Calculated properties

DD-RSH-CAM gives a Fe-on-Al substitution in GaAlSb<sub>2</sub> (space group P-4m2) (ordered alloy) a d<sub>min</sub>(Fe–Sb), q = 0 of 2.67 Å, an off-center displacement of Fe (charge state 0) of 0.01 Å, a d<sub>min</sub>(Fe–Sb), q = -1 of 2.68 Å and an off-center displacement of Fe (charge state -1) of 0.02 Å.